Calculated properties

Compound  Theory  Remark  Result
ZnSe (111)B/trigonal La2O3 (0001) junction, fit 2  r²SCAN+rVV10  -  work of separation 0.998 J/m^2; minimum atom–atom distance between film and substrate 1.86 Å; dipole-induced potential shift at the interface 0.460 eV
BP (110)/cubic CdSe (110) junction, fit 2  r²SCAN+rVV10  -  work of separation 0.713 J/m^2; minimum atom–atom distance between film and substrate 2.15 Å; dipole-induced potential shift at the interface 1.03 eV
CaHCl (001)/BiOI (001) junction, fit 2  r²SCAN+rVV10  -  work of separation 0.173 J/m^2; minimum atom–atom distance between film and substrate 3.54 Å; dipole-induced potential shift at the interface 0.0871 eV
P-62m TaN(10-11) on R-3c NaNO3(10-11)  r²SCAN+rVV10  this method failed a lab check: work of separation  work of separation 2.51 J/m^2
rhombohedral Ga2O3 (0001)/Ca2PI (0001) junction  r²SCAN+rVV10  -  work of separation 0.255 J/m^2; minimum atom–atom distance between film and substrate 2.83 Å; dipole-induced potential shift at the interface 0.962 eV
P63/m Nb3S4(10-10) on Pnma CaSnO3(001)  r²SCAN+rVV10  this method failed a lab check: work of separation  work of separation 2.07 J/m^2
cubic PbTiO3 (100)/AlNbO4 (001) junction  r²SCAN+rVV10  -  work of separation 1.76 J/m^2; minimum atom–atom distance between film and substrate 1.96 Å; dipole-induced potential shift at the interface -0.699 eV
LaPd3 (100)/MnTe (10-10) junction  r²SCAN+rVV10  this method failed a lab check: work of separation  work of separation 2.10 J/m^2
Cu(001) on Ti2N(111) (anti-rutile structure)  r²SCAN+rVV10  -  work of separation 2.69 J/m^2; W_adh (upper limit 2 × metal surface energy) 2.69 J/m^2; contact angle 70.6 deg; interfacial distance 2.12 Å
Im-3m Ta(110) on F-43m AlSb(100), fit 2  r²SCAN+rVV10  this method failed a lab check: work of separation  work of separation 2.49 J/m^2
TaB2 (0001)/AlGa3N4 (010) [wurtzite (11-20)] junction  r²SCAN+rVV10  this method failed a lab check: work of separation  work of separation 3.00 J/m^2
IrAs3 (110)/AlSb (110) junction  r²SCAN+rVV10  -  work of separation 1.69 J/m^2; minimum atom–atom distance between film and substrate 2.51 Å; dipole-induced potential shift at the interface -0.209 eV